DFT results

Compound; Space group; Functional; Average LO phonon energy [meV]
CaHfN2; R-3m; DFT-r2SCAN; 70